Simulation summary

bare Mo(110), ordered monolayer of the phosphonic acid C6H7O3P (R-PO(OH)2 → RPO3H* + ½ H2, R = phenyl) | rev-vdW-DF2 (remark: not checked against measurements; a small difference, which magnifies errors) | reaction energy per added molecule (on going from 3.58 to 4.09 per nm², negative if favourable) -3.4 eV | reaction energy per added molecule (on going from 4.09 to 4.77 per nm², negative if favourable) -4.2 eV
aqueous cleavage of the Si-O bond of Si(OH)3-OH by H2O2 (keeping its O-O bond), microsolvated by 3 extra waters, 1 mol/L etchant, associative route | ωB97M-V/SMD//B3LYP-D4 (remark: this method missed its lab check) | Gibbs energy of the reactant complex relative to the separated reactants (25 °C) 18.0 kJ/mol | Gibbs energy of the first intermediate relative to the separated reactants (adduct, 25 °C) 77.3 kJ/mol | Gibbs energy of the second intermediate relative to the separated reactants (adduct, 25 °C) 62.9 kJ/mol | Gibbs energy of the third intermediate relative to the separated reactants (adduct, 25 °C) 61.6 kJ/mol | Gibbs energy of the third transition state relative to the separated reactants (Si-O breaks, 25 °C) 64.2 kJ/mol | Gibbs energy of the product complex relative to the separated reactants (25 °C) 29.8 kJ/mol
gas-phase dissociation GeMeI⁺ → GeI⁺ + CH3 | ωB97M-V//ωB97X-D3(BJ) (remark: not checked against measurements) | dissociation energy at 0 K 1.38 eV
isolated neutral Mo–Pt diatomic system, lowest electronic state located, positive if the negative end points away from Pt | scalar-relativistic r2SCAN | dipole moment (1.4 Å apart) 0.67 D | dipole moment (1.5 Å apart) 0.58 D | dipole moment (1.6 Å apart) 0.44 D | dipole moment (1.8 Å apart) -0.96 D | dipole moment (2 Å apart) -1.73 D | dipole moment (2.2 Å apart) -2.62 D